Simulation summary

Mn<sub>5</sub>Al<sub>8</sub> in C2/m, monoclinic; r²SCAN; bulk modulus 100 GPa
wurtzite-derived Zn<sub>2</sub>PN<sub>3</sub>; r²SCANh; computed least direct gap 4.76 eV; density 5.43 g/cm³; energy above competing phases -208 meV/atom
TlDyS<sub>2</sub> in R-3m, rhombohedral; r²SCAN+rVV10; bulk modulus 54 GPa
InPSe2S2 in C2; HSE06+D3; computed band gap 2.68 eV
BaSrBi<sub>6</sub> in Fm-3m, cubic; r²SCAN+rVV10; density 9.42 g/cm³; energy above competing phases 48 meV/atom; cohesive energy 2.94 eV/atom; states at Fermi level 0.50 per eV per atom
HfTi<sub>14</sub>Sn<sub>4</sub>TcO<sub>40</sub> in P-1, triclinic; r²SCAN; shear modulus 101 GPa; Young's modulus 259 GPa
CrSi2O7 in C2; r²SCAN; bulk modulus 23 GPa
RbAgHfTe<sub>2</sub>S in P2<sub>1</sub>/m, monoclinic; r²SCAN; bulk modulus 30 GPa
Li<sub>5</sub>Zn<sub>2</sub>N<sub>3</sub> in R3m, rhombohedral; r²SCAN; volume 9.9 Å³/atom
GeSiTe in Cmcm, orthorhombic; r²SCAN+D4; volume 27.0 Å³/atom
Sc<sub>7</sub>HfV<sub>7</sub>O<sub>28</sub>(CO<sub>4</sub>) in Fmm2, orthorhombic; r²SCAN; volume 11.4 Å³/atom
KLi8CuCo5Si5O20 in Pc; r²SCAN+U; largest atomic moment 2.52 μB; magnetisation 0.00 T; lead of parallel spins over the best other order -4 meV per magnetic atom